First-principles data

the C2O4 dianion in water (singlet; ligand, in any protonation state: oxalate) was studied in ωB97M-V/SMD//B3LYP-D4 with no outer waters, where its net atomic charge of the most negative donor atom from IAO population analysis equals -0.78 e.